Q: What does HSE06 give for Al3As2Sb (P63mc)?
A: The calculated band gap is 1.40 eV.

Q: What does HSE06 give for MgCd2S3 (P-3m1)?
A: The calculated band gap is 1.91 eV.

Task: estimate the HSE12s result for the (100) surface of Ba6CaMg (I4/mmm) (6.4 Å film).
Answer: calculated band gap 0.00 eV

In the lab, GeTe (amorphous) shows an optical gap of 0.7 eV (298 K, Tauc extrapolation, optical absorption).
Q: What does LDA give for germanium telluride (P212121)?
A: The calculated band gap is 0.33 eV.